Computed values

Formula; Symmetry; System; Functional; Result
AlB2-type zirconium diboride; -; O_B center, on 1 of 16 sublattice sites; r²SCAN; "a-axis lattice constant 3.234 Å; c-axis lattice parameter 3.497 Å; mean dopant–neighbour distance over the 3 closest atoms 2.034 Å; ΔV_atom/V_atom 1.879 %"
Co3Cu3Sn2; Pmm2; -; PBEsol; "a-axis lattice constant 4.239 Å; lattice parameter b 5.316 Å; c-axis lattice parameter 4.594 Å; density 9.700 g cm⁻³; avg. NN distance r_NN 2.531 Å; average distance between Cu and its 12 nearest neighbours 2.636 Å"
cadmium chromium sulfide; I41/amd; Al_Cd center, on 1 of 4 sublattice sites; r²SCAN; "a-axis lattice constant 7.232 Å; c-axis lattice parameter 10.23 Å; mean dopant–neighbour distance over the 4 closest atoms 2.297 Å; ΔV_atom/V_atom -1.639 %"
NiZnSn2; P-3m1; -; PBEsol; "a-axis lattice constant 4.164 Å; c-axis lattice parameter 4.978 Å; density 8.031 g cm⁻³; avg. NN distance r_NN 2.554 Å; smallest interatomic separation 2.489 Å"